Calculated properties

According to SOGGA, Ta2TeSe2 (Pm) (remark: doubtful: it includes the strain energy of another functional's geometry) has an enthalpy of mixing ΔH_mix from the P21/m end members Ta2Se3 and Ta2Te3 of 0.245 meV atom⁻¹.